NiTiAl2 (space group P3m1) by PBEsol → density of states within about 0.2 eV of the Fermi level 0.704 states/eV per atom, mean Fermi velocity 2.435 10⁵ m/s, shear modulus (Hill average) 31.74 GPa, Young's modulus (Hill average) 87.35 GPa, elastic constant C11 175.4 GPa, elastic constant C12 84.72 GPa
Cu2AlBSe4 (space group I-4), -1.5% uniaxial strain along [001] by PBEsol → volume 19 Å³/atom